First-principles data

formula & space group & case & theory & remark & work function [eV] & expt. \\
\hline
TiWSi4 & Amm2 & (010) surface, 8.4 Å film & RPBE & - & 4.47 & - \\
hexagonal magnesium stannide & P-62m, hexagonal & (10-10) facet, 14.6 Å film & LDA & - & 3.76 & - \\
CoPtSi4 & R-3m & (11-20) surface, 7.8 Å film & PBE & - & 5.01 & - \\
hexagonal HfWN2 & P-6m2, hexagonal & (11-20) facet, 8.8 Å film & PBEsol & - & 4.26 & - \\
hexagonal LiFeN & P6_3mc, hexagonal & (11-20) facet, 8.8 Å film & PBE & doubtful & 3.52 & - \\
B3 aluminum antimonide & - & (1 1 0) facet, 6.5 Å film & PBE & - & 4.91 & work function 4.86 eV (single crystal, (110) face, 300 K) \\
TiNbSi4 & Pmma & (100) surface, 7.1 Å film & r2SCAN & - & 4.53 & - \\
rhombohedral MgAl & R-3m, rhombohedral & (10-10) facet, 4.4 Å film & LDA & - & 3.70 & - \\
orthorhombic platinum silicide & - & (0 1 0) facet, 9.0 Å film & LDA & - & 5.21 & PtSi (Pnma): work function 5.4 eV (300 K) \\
tetragonal RuIrGeSi & P4mm, tetragonal & (1 1 0) facet, 4.1 Å film & AM05 & - & 4.95 & - \\
L10 AuAg & P4/mmm, tetragonal & (1 1 0) facet, 12.3 Å film & PW91 & - & 4.43 & - \\
monoclinic GaPb2Sn2 & P2/c, monoclinic & (1 0 0) facet, 18.3 Å film & LDA & - & 4.01 & - \\
trigonal AuCuSb2 & P-3m1, trigonal & (10-10) facet, 7.4 Å film & PBEsol & - & 4.28 & - \\
rhombohedral ZnSiS3 & R3m, rhombohedral & free-standing 2D crystal, 1 layer & PBE+D3(BJ) & doubtful & 6.36 & - \\
Heusler MnNi2Ge & - & (1 1 0) facet, 4.0 Å film & PBEsol & - & 4.39 & - \\
rhombohedral ordered Zr0.25Ti0.75N & R-3m, rhombohedral & (11-20) facet, 4.6 Å film & r2SCAN & - & 2.98 & - \\
orthorhombic Ti2MoSi6 & C222, orthorhombic & (0 0 1) facet, 13.0 Å film & LDA & - & 4.01 & - \\
tetragonal CoNi2Si6 & I4/mmm, tetragonal & (1 0 0) facet, 7.6 Å film & r2SCAN & - & 4.97 & - \\
dihafnium silicide & - & (101)-oriented film, about 10 Å thick, with Ge for the outermost Si & PW91+SOC & - & 3.50 & - \\
bcc molybdenum & - & (0 0 1) facet, 11.0 Å film & r2SCAN & - & 3.83 & work function 4.53 eV (bcc, single crystal, (001) face) \\
aluminum arsenide & - & (001)-oriented film, about 8 Å thick & LDA & - & 4.80 & - \\
monoclinic ordered PtGe0.5Si0.5 & P2_1/m, monoclinic & (0 1 0) facet, 7.3 Å film & PBE & - & 4.69 & - \\
monoclinic RuNiSi2 & P2_1, monoclinic & (0 0 1) facet, 13.7 Å film & PBEsol & - & 4.51 & - \\
tetragonal tungsten disilicide & I4/mmm, tetragonal & (1 0 0) facet, 9.7 Å film & PBE & - & 4.91 & WSi2 (I4/mmm): work function 4.62 eV \\